1. bare Cu(111), HfCl4 adsorbed on a full inhibitor layer of butyl(dimethylamino)dimethylsilane (bound by SiMe2(nBu)(NMe2) → SiC8H20N* + ½ H2; 1.3 per nm²), 1.48 nm² cell: r2SCAN+rVV10 (remark: it binds more strongly between the inhibitors) shortest distance from the molecule's Cl to the surface's Cu 3.29 Å, height of the precursor's Hf above the undisturbed layer's top heavy atom 0.8 Å, net Bader charge of the adsorbed molecule -0.04 e